DFT results

HSE06 ΔSCF on r²SCAN geometries gives Te on Si's site next to interstitial O in diamond cubic Si (Fd-3m) (charge 0, atom: Te with 4 Si at 2.60 to 2.69 Å and 1 O at 3.05 Å, part of the defect) (remark: such values missed their lab check, which had only other elements; one k-point can split like atoms by about 0.3 eV; less sure, as charge may have moved towards the hole) a Te 3d XPS chemical shift vs. Te on the Si site (q = +2) of -1.39 eV.